* clean Ge(001)-(2×1) surface, reaction SiH3CH3(g) → SiH3* + CH3* (dissociative adsorption; the two halves go to neighbouring atoms of two dimers in one row) at whichever two nearby dimer atoms give the lowest path (bare Ge and bare Ge), surface supercell of 2.56 nm²: r2SCAN+rVV10 R(Si-Ge) in the transition-state geometry, new bond 2.73 Å, R(C-Ge) in the transition-state geometry, new bond 2.25 Å, d(Si–C) at the TS (bond cleaved) 2.14 Å, lower bound on the magnitude of the imaginary frequency at the transition state 303 cm^-1